First-principles data

the AlHCl⁻ + Cl dissociation channel of electron attachment to an isolated AlHCl2 molecule was studied in PBE0-D3(BJ)//ωB97X-D3(BJ) (remark: not checked against measurements), where its 0 K thermochemical limit for the reaction equals 3.43 eV.

Within ωB97M-V//ωB97X-D3(BJ), the BCl2⁺ + OH + 2e⁻ channel in electron ionization of gas-phase BCl2(OH) (remark: not checked against measurements) is found to have a 0 K thermochemical limit for the reaction of 13.57 eV.

Within PBE0-D3(BJ)//ωB97X-D3(BJ), the appearance of H⁺ from gaseous SiH3(CF3) under electron impact (co-products: SiH2(CF3) + 2 e⁻) (remark: not checked against measurements) is found to have a 0 K thermochemical limit for the reaction of 17.39 eV.

Within r2SCAN-D4//ωB97X-D3(BJ), the gas-phase dissociative electron attachment e⁻ + WCl5(OEt) → WCl5 + OEt⁻ (remark: not checked against measurements) is found to have a 0 K thermochemical limit for the reaction of 1.46 eV.

the appearance of Br⁺ from gaseous RuO2Br under electron impact (co-products: RuO2 + 2 e⁻) was studied in PBE0-D3(BJ)//ωB97X-D3(BJ) (remark: not checked against measurements), where its 0 K thermochemical limit for the reaction equals 14.62 eV.

Within ωB97M-V//ωB97X-D3(BJ), the gas-phase ion-pair formation e⁻ + RhCp(C2H4)(CO) → RhCp(C2H4)⁻ + CO⁺ + e⁻ (remark: not checked against measurements) is found to have a 0 K thermochemical limit for the reaction of 15.09 eV.

Within B2GP-PLYP-D3(BJ)//ωB97X-D3(BJ), the gas-phase dissociative ionization e⁻ + GeCl2(NEtMe) → GeCl(NEtMe)⁺ + Cl + 2 e⁻ (remark: not checked against measurements) is found to have a 0 K thermochemical limit for the reaction of 10.27 eV.

Within CCSD(T)//ωB97X-D3(BJ), the gas-phase dissociative electron attachment e⁻ + GaEt2Cl → GaEt2⁻ + Cl (remark: not checked against measurements) is found to have a 0 K thermochemical limit for the reaction of 3.62 eV.

Within B2GP-PLYP-D3(BJ)//ωB97X-D3(BJ), the gas-phase dissociative electron attachment e⁻ + SiF(NCO) → SiF + NCO⁻ (remark: not checked against measurements) is found to have a 0 K thermochemical limit for the reaction of 1.41 eV.

Within ωB97M-V//ωB97X-D3(BJ), the gas-phase dissociative electron attachment e⁻ + InClBr → InCl + Br⁻ (remark: not checked against measurements) is found to have a 0 K thermochemical limit for the reaction of -1.91 eV.

Within PBE0-D3(BJ)//ωB97X-D3(BJ), the gas-phase dissociative ionization e⁻ + Ir(acac)(CO) → Ir(acac) + CO⁺ + 2 e⁻ (acac: acetylacetonato) (remark: not checked against measurements) is found to have a 0 K thermochemical limit for the reaction of 17.23 eV.

Within B2GP-PLYP-D3(BJ)//ωB97X-D3(BJ), the gas-phase dissociative ionization e⁻ + TiCp(OH) → Ti(OH) + Cp⁺ + 2 e⁻ (remark: not checked against measurements; a ground state's spin is unsure) is found to have a 0 K thermochemical limit for the reaction of 12.85 eV.

electron-impact ion-pair formation from gas-phase Fe(PF3) giving Fe⁺ + PF3⁻ was studied in CCSD(T)//ωB97X-D3(BJ) (remark: not checked against measurements; a ground state's spin is unsure), where its 0 K thermochemical limit for the reaction equals 8.17 eV.

Within PBE0-D3(BJ)//ωB97X-D3(BJ), the gas-phase electron-impact dissociative ionization AlH2(CF3) + e⁻ → CF3⁺ + AlH2 + 2e⁻ (remark: not checked against measurements) is found to have a 0 K thermochemical limit for the reaction of 12.24 eV.

the appearance of F⁺ from gaseous CF2ClI under electron impact (co-products: CFClI + 2 e⁻) was studied in ωB97M-V//ωB97X-D3(BJ), where its 0 K thermochemical limit for the reaction equals 22.29 eV.

the gas-phase dissociative electron attachment e⁻ + Mo(O)EtCl → MoEtCl + O⁻ was studied in PBE0-D3(BJ)//ωB97X-D3(BJ) (remark: not checked against measurements; a ground state's spin is unsure), where its 0 K thermochemical limit for the reaction equals 4.63 eV.

the appearance of I⁺ from gaseous SbCl2I under electron impact (co-products: SbCl2 + 2 e⁻) was studied in PBE0-D3(BJ)//ωB97X-D3(BJ) (remark: not checked against measurements), where its 0 K thermochemical limit for the reaction equals 12.56 eV.

the EI fragmentation pathway BCl + e⁻ → B⁺ + Cl + 2e⁻ (gas phase) was studied in ωB97M-V//ωB97X-D3(BJ) (remark: not checked against measurements), where its 0 K thermochemical limit for the reaction equals 13.59 eV.

Within CCSD(T)//ωB97X-D3(BJ), the gas-phase dissociative electron attachment e⁻ + HfBr4 → HfBr3⁻ + Br (remark: not checked against measurements) is found to have a 0 K thermochemical limit for the reaction of 3.00 eV.

Within r2SCAN-D4//ωB97X-D3(BJ), the MoCl2Br⁺ + Cl + 2e⁻ channel in electron ionization of gaseous MoCl3Br (remark: not checked against measurements) is found to have a 0 K thermochemical limit for the reaction of 12.33 eV.

the gas-phase dissociative ionization e⁻ + W(iPr)F5 → WF5⁺ + iPr + 2 e⁻ was studied in ωB97M-V//ωB97X-D3(BJ) (remark: not checked against measurements), where its 0 K thermochemical limit for the reaction equals 10.95 eV.

the gas-phase electron-impact dissociative ionization Pt(C2H4)(CO)3 + e⁻ → C2H4⁺ + Pt(CO)3 + 2e⁻ was studied in B2GP-PLYP-D3(BJ)//ωB97X-D3(BJ) (remark: not checked against measurements), where its 0 K thermochemical limit for the reaction equals 10.73 eV.

Within ωB97M-V//ωB97X-D3(BJ), the gas-phase dissociative ionization e⁻ + MoCl2(NCMe) → MoCl(NCMe)⁺ + Cl + 2 e⁻ (NCMe: acetonitrile) (remark: not checked against measurements) is found to have a 0 K thermochemical limit for the reaction of 10.87 eV.

the gas-phase ion-pair formation e⁻ + Ru(C2Me2)(CO)3 → Ru(C2Me2)(CO)2⁻ + CO⁺ + e⁻ (C2Me2: 2-butyne) was studied in B2GP-PLYP-D3(BJ)//ωB97X-D3(BJ) (remark: not checked against measurements), where its 0 K thermochemical limit for the reaction equals 14.29 eV.